Simulation summary

Crystal  Case  Method  Shortest bond from adsorbate Mo to surface Mo [Å]  Shortest bond from adsorbate H to surface Mo [Å]  Shortest bond from adsorbate N to surface Mo [Å]  Longest C-C bond length within the adsorbate [Å]  Longest Mo-N bond length within the adsorbate [Å]  Longest C-N bond length within the adsorbate [Å]
Mo((CH3)3CN)2(N(CH3)2)2 adsorbed on Mo(110) precovered with 1.7 N(CH3)2 per nm²  1.75 nm² cell  rev-vdW-DF2  2.66  2.17  1.99  1.54  2.39  1.48